a free-standing (111) slab of polar orthorhombic (Pca21) ZrO₂ with 10 cation layers (polar c axis, OH⁻ groups added to the positive face and H⁺ ions to the negative face, 1 of each per 46 Å² surface cell) was studied in r²SCAN on r²SCAN+rVV10 geometries (remark: not checked against measurements; sensitive to the arrangement of H), where its vacuum level difference between the polar faces (positive minus negative) equals 0.62 eV.